Simulation summary

Compound & Space group & Method & Absorptive part ε_2 of the interband dielectric function averaged from 800 to 2500 nm \\
\hline
ZrPtSb & Pnma & r²SCAN & 25 \\
monoclinic Ba4Ir3Ag & Pm & r²SCAN & 23 \\
orthorhombic Ru2RhGa3 & Cmmm & r²SCAN & 16 \\
LuCuSb2 & P4/nmm & r²SCAN & 17 \\
orthorhombic Pd3Au4Zn4 & Immm & r²SCAN & 35 \\
hexagonal Nb4GaSiC2 & P-6m2 & r²SCAN & 37 \\
tetragonal Zr5SnGe2 & I4/mcm & r²SCAN & 30 \\
ZrTiSbP & P-3m1 & r²SCAN & 35 \\
HoCoSi2 & Cmcm & r²SCAN & 24 \\
orthorhombic La2Ni3Si5 & Ibam & r²SCAN & 34 \\
monoclinic LaNiSi & P2_1/c & r²SCAN & 32 \\
monoclinic BiIn2SnTe4 & P2/m & r2SCAN+rVV10 & 35 \\